First-principles data

When AsBiZr$_2$ (P6$_3$/mmc, no. 194) is calculated with r²SCAN, the net moment is 0.00 μB/atom. We ran r²SCAN+rVV10 on Cs$_2$CuHg$_2$O$_4$ (P2/m, no. 10) and found that its net moment is 0.00 μB/atom. When Mn2Th4Sb3N4 (I4/mmm) is calculated with r²SCAN, the net moment is 0.00 μB/atom. When Hf$_2$IrRe$_3$ (P6$_3$/mmc, no. 194) is calculated with r²SCAN, the net moment is 0.00 μB/atom. When LiNiGe (F-43m) is calculated with r²SCAN, the net moment is 0.00 μB/atom. When Ba$_3$BiF$_5$Mn (P4/nmm, no. 129) is calculated with r²SCAN+U, the net moment is 0.00 μB/atom. When PtRhTa (Pnma, no. 62) is calculated with r²SCAN, the net moment is 0.00 μB/atom. We ran r²SCAN on C$_2$Hf$_3$Os (P$\bar{3}$m1, no. 164) and found that its net moment is 0.04 μB/atom.